Simulation summary

Crystal, Space group, Case, observed, Functional, Remark, Result
PdAgZn2, P4/mmm, "(110) surface, 6.0 Å film", -, PET-MAD-S 1.6 (machine-learned potential), -, specific surface energy 1.14 J/m²
Hf2MnB2, P4/mbm, -, -, DFT-PBEsol, -, cell volume per atom 12.1 Å³/atom
tetragonal GaInZn2Sr, I4mm, -, -, HSE12s, -, calculated band gap 0.00 eV
trigonal Be2LiNaAs2, P-3m1, -, -, PET-OMAD-S+D3(BJ) (machine-learned potential), -, elastic stiffness c44 23.37 GPa; ν_VRH 0.194; longitudinal wave velocity of the polycrystalline aggregate 5.486 km/s; isotropic aggregate VS 3.379 km/s; ΘD (elastic) 443.7 K
monoclinic AlIn7P4As4, Cm, "Se-for-P substitution (SeP) (site 2 of 4), 1 of 12 replaced", -, DFT-r2SCAN, -, a-axis lattice constant 7.336 Å; b 4.233 Å; c-axis lattice parameter 27.62 Å; average distance from the dopant site to its 4 nearest neighbors 2.736 Å; relative change in volume per atom 1.254 %
trigonal W2TiCr2N5, P3m1, "neutral vacancy on the W sublattice (VW) (site 1 of 2), calculated in a cell of 40 atoms", -, DFT-PBEsol, doubtful, DOS within ~0.4 eV of EF 0.612 states/eV per atom; DOS spin polarization near EF 7.32 %; net μ_spin per cell 0.854 μB; largest local spin magnetic moment μ_spin 1.601 μB
tetragonal SnGaIr2Sr, P4/nmm, "neutral vacancy on the Ir sublattice (VIr) (4-fold site), 30-atom supercell, elemental reference states", -, r2SCAN+SOC, doubtful: it includes the strain energy of another functional's geometry, defect formation energy 0.71 eV
HfFe2B2, I4/mmm, "neutral Fe vacancy, 40-atom cell, from the pure elements", -, DFT-PBEsol, -, defect formation energy 2.41 eV
tetragonal Al2Ni2Y(100), I4/mmm, 5.9 Å slab, -, DFT-PBEsol, -, DOS within ~0.2 eV of EF 0.673 states/eV per atom
Rb3NiO2, P42/mnm, -, -, DFT-HSE06, -, calculated band gap 2.36 eV
D03 AlFe3, -, -, "ordered moment = 2.14 μB (D03, for Fe, the other Fe site, not Fe1)", LAK, -, DOS within ~0.4 eV of EF 0.700 states/eV per atom; DOS spin polarization near EF -58.05 %; largest local spin magnetic moment μ_spin 2.896 μB
Mg6Sn2O, P-3m1, -, -, vdW-DF-cx, doubtful: it includes the strain energy of another functional's geometry, E_form -0.70 eV/atom
PbSnS2, R-3m, "neutral S-on-Sn antisite, 32-atom cell, from the pure elements", -, WC, doubtful: it includes the strain energy of another functional's geometry, defect formation energy 2.81 eV
tetragonal Hg4Cd2Mg2Te7Se, I4mm, -, -, mBEEF, doubtful: it includes the strain energy of another functional's geometry, ΔH_mix relative to MgCdHg2Te4 (P4mm) and MgCdHg2Se4 (P4mm) 25.95 meV per atom
NaZn7O8, Fmm2, close pair, -, DFT-HSE06, doubtful: it includes the strain energy of another functional's geometry, pairwise interaction energy ΔE_int (positive = repulsive) 0.078 eV
cubic TlCdLi2, F-43m, -, -, DFT-PBEsol, -, cell volume per atom 19.0 Å³/atom
hexagonal Pd6ZrSi4, P-6m2, "Cd-for-Pd substitution (CdPd) (11-fold site), 1 of 36 replaced", -, rev-vdW-DF2, doubtful: it includes the strain energy of another functional's geometry, ΔE_sub 1.90 eV
C15 Co2Nb, Fd-3m, "Sb-for-Co substitution (SbCo), 6.25% Sb substitution", -, MGGAC, -, DOS within ~0.4 eV of EF 1.308 states/eV per atom
EuMoO4, I41/a, "(001) surface, 5.8 Å film", -, DFT-r2SCAN, -, largest local spin magnetic moment μ_spin 6.700 μB
ZrPt4Pd, Cmcm, "(010) surface, 11.9 Å film", -, DFT-HSE06, -, calculated band gap 0.00 eV
orthorhombic InCu8, Immm, -, -, PET-MAD-S 1.6 (machine-learned potential), -, cell volume per atom 12.5 Å³/atom
tetragonal Ag2YbSi2(100), I4/mmm, 4.1 Å slab, -, DFT-HSE06, -, WF 3.93 eV
cubic In2Ge2O7, -, "Rh-for-In substitution (RhIn), 1 of 8 replaced", -, DFT-r2SCAN, -, ΔE_sub 3.84 eV
orthorhombic In5Ge(010), Cmmm, 8.2 Å slab, -, DFT-PBEsol, -, WF 3.96 eV